1. rhombohedral Ba2AgO2Cl [R-3m]: r²SCAN+rVV10 V/N 25.6 Å^3/atom
2. rhombohedral Ba2AuO2Br [R-3m]: r²SCAN+rVV10 mass density 6.08 g/cm³, energy above the convex hull of competing phases 10 meV atom⁻¹, atomization energy per atom 4.79 eV per atom
3. tetragonal ThMg2Sn2 [P4/mmm]: r2SCAN mass density 6.72 g/cm³, atomization energy per atom 3.52 eV per atom, density of states at the Fermi level 0.319 per eV per atom
4. cubic LiNi2Si [Fm-3m]: r2SCAN net spin moment 0.00 Bohr magnetons per atom
5. rhombohedral Sr2AuO2Br [R-3m]: r²SCAN+rVV10 V/N 22.8 Å^3/atom
6. cubic Zn16S15Br [I-43m]: r2SCAN V/N 20.1 Å^3/atom
7. tetragonal CeMg2Ga2 [P4/mmm]: r2SCAN site magnetic moment (max.) 1.00 Bohr magnetons, μ_0M_s 0.00 T, modulus of the electron spin polarization P(EF) 0.0 %, ferromagnetic stabilization energy relative to the lowest competing magnetic order -8 meV per magnetic atom
8. rhombohedral Ba2AgO2Br [R-3m]: r²SCAN+rVV10 B0 48 GPa
9. cubic ScAu2Ga [Fm-3m]: r2SCAN heat of formation -0.63 eV per atom
10. cubic CdZn3Se4 [P-43m]: r2SCAN mass density 5.37 g/cm³, energy above the convex hull of competing phases 14 meV atom⁻¹, atomization energy per atom 2.76 eV per atom
11. cubic YCu31 [Pm-3m], without spin polarization: r2SCAN mass density 8.94 g/cm³, atomization energy per atom 3.88 eV per atom, density of states at the Fermi level 0.319 per eV per atom
12. cubic Si31Bi [I-43m], (100) facet: r2SCAN γ_surf 1.49 J m⁻²